Formula  Symmetry  Case  Method  Remark  Result
V5Mo  P-3m1  neutral Mo vacancy, 36-atom cell  MS1  -  DOS near EF (about ±0.4 eV) 1.426 states/eV per atom
ScGe3  Cmcm  neutral Ge vacancy (site 2 of 3), 32-atom cell  HISS  -  DOS near EF (about ±0.4 eV) 0.301 states/eV per atom
Sn3Ge11  R3m  -  HSE06  -  DOS near EF (about ±0.4 eV) 0.029 states/eV per atom
Ra2CuPoO6  Fm-3m  neutral Po-on-Cu antisite, 40-atom cell  r²SCAN+rVV10  -  DOS near EF (about ±0.4 eV) 0.157 states/eV per atom
HfCuZn  P31m  Pd_Cu defect (next to 6 Hf and 3 Zn), 1 in 9  r2SCAN  -  DOS near EF (about ±0.4 eV) 0.552 states/eV per atom
Ni6AlTe2  Cm  neutral Al interstitial, 36-atom cell  HSE06  doubtful: a label or description may not fit the structure that was computed  DOS near EF (about ±0.4 eV) 0.364 states/eV per atom
Au4AgCu2Sn5  P3m1  neutral Ag_Sn defect (site 5 of 5), 36-atom cell  LDA  -  DOS near EF (about ±0.4 eV) 0.374 states/eV per atom
Pt3Cu5  Cmmm  neutral Cu_Pt defect (next to 8 Cu and 4 Pt), 32-atom cell  PBEsol  -  DOS near EF (about ±0.4 eV) 0.652 states/eV per atom
Mo3Co2PtAl2  Pm  neutral Al-on-Pt antisite, 32-atom cell  HSE06  -  DOS near EF (about ±0.4 eV) 0.391 states/eV per atom; spin polarization ratio near the Fermi energy 5.40 %; net spin magnetization integrated over the cell 17.47 Bohr magnetons; highest spin magnetic moment among all atomic sites 2.124 Bohr magnetons
La2Rh4GaSn3  C222  Bi substituting for Sn (4-fold site), 1 in 9  optB88-vdW  -  DOS near EF (about ±0.4 eV) 0.690 states/eV per atom
TiIr3  P63/mmc  Mo_Ti defect, 1 in 6  PBEsol  -  DOS near EF (about ±0.4 eV) 0.738 states/eV per atom
Li3MgRh4Zn4  Cm  -  LDA  -  DOS near EF (about ±0.4 eV) 0.475 states/eV per atom
Yb3Cu4Si4  C2/m  -  PBEsol  doubtful: the average over energy may be far from the value at the Fermi level itself, and can even change the other way  DOS near EF (about ±0.4 eV) 3.355 states/eV per atom
Zr2Ru3In  P4/mmm  -  HSE06  -  DOS near EF (about ±0.4 eV) 0.297 states/eV per atom
Y6Ga2O  Fm-3m  -  r²SCAN+rVV10  -  DOS near EF (about ±0.4 eV) 0.875 states/eV per atom
Pt2Cu3Al4  P2/m  Pd_Cu defect (next to 5 Al, 2 Cu and 3 Pt), 1 in 12  MS-PBEl  -  DOS near EF (about ±0.4 eV) 0.338 states/eV per atom
Nb2V3Al  P63/mmc  -  r²SCAN+rVV10  -  DOS near EF (about ±0.4 eV) 1.021 states/eV per atom
NbIr3  Pm-3m  Sb substituting for Ir, 1 in 24  LDA  -  DOS near EF (about ±0.4 eV) 0.434 states/eV per atom
NbW3Co2Ni2Ge4  Pm  -  rMS-RPBEl  -  DOS near EF (about ±0.4 eV) 0.619 states/eV per atom
SrYIr4  F-43m  La_Sr defect, 1 in 4  PBEsol  -  DOS near EF (about ±0.4 eV) 0.768 states/eV per atom
HfZrTiN3  P-6m2  Ta_Hf defect (site 1 of 2), 1 in 8  BEEF-vdW  -  DOS near EF (about ±0.4 eV) 0.324 states/eV per atom
MnAu14Ge  Amm2  neutral Va_Au defect (site 6 of 7), 32-atom cell  r²SCAN+rVV10  -  DOS near EF (about ±0.4 eV) 0.341 states/eV per atom; spin polarization ratio near the Fermi energy -5.70 %; net spin magnetization integrated over the cell 8.497 Bohr magnetons; highest spin magnetic moment among all atomic sites 4.386 Bohr magnetons
CsCl-type ruthenium monosilicide  Pm-3m  Ca_Ru defect, 1 in 16  r2SCAN  -  DOS near EF (about ±0.4 eV) 0.227 states/eV per atom
YFe2Ga2C  P4/mmm  Zr_Y defect, 1 in 4  PBEsol  -  DOS near EF (about ±0.4 eV) 0.672 states/eV per atom
Mg6Si2N  Fm-3m  Co_Mg defect, 1 in 48  HSE06  -  DOS near EF (about ±0.4 eV) 0.308 states/eV per atom; spin polarization ratio near the Fermi energy -0.82 %; net spin magnetization integrated over the cell 1.955 Bohr magnetons; highest spin magnetic moment among all atomic sites 1.852 Bohr magnetons
L12 TiRh3  -  Y_Ti defect, 12.5% Y  r2SCAN  -  DOS near EF (about ±0.4 eV) 0.854 states/eV per atom
Ba2AlTe4  P21/m  -  r2SCAN  doubtful  DOS near EF (about ±0.4 eV) 0.034 states/eV per atom
Mg2RuIn  P63/mmc  Cd_In defect, 1 in 8  HSE06  -  DOS near EF (about ±0.4 eV) 0.401 states/eV per atom
Y6RuRh5  Cmmm  neutral Ru_Y defect (next to 6 Rh and 2 Ru), 36-atom cell  SG4  -  DOS near EF (about ±0.4 eV) 0.610 states/eV per atom
SrCuPtGe2  I-4m2  Bi_Ge defect, 1 in 10  BEEF-vdW  -  DOS near EF (about ±0.4 eV) 0.432 states/eV per atom
TaAl7  Fm-3m  neutral Al_Ta defect, 64-atom cell  HSE06  -  DOS near EF (about ±0.4 eV) 0.465 states/eV per atom
MgY2Sn9  P4/mmm  Hf substituting for Y, 1 in 4  r2SCAN  -  DOS near EF (about ±0.4 eV) 0.443 states/eV per atom